Formula  Symmetry  System  Theory  Adsorption energy of H2O by RPBE [eV]
Sc2Si3O9  P63/mcm  (10-10) surface  RPBE  -0.46